DFT results

r2SCAN meta-GGA run on SnPdLi₂(111) surface (F4̄3m, no. 216) (remark: on the second side of (111), next to Pd) finished: H₂ dissociation TS energy (r2SCAN) = -0.03 eV, E_ads(dissociated H₂, adjacent fragments, r2SCAN) = -0.40 eV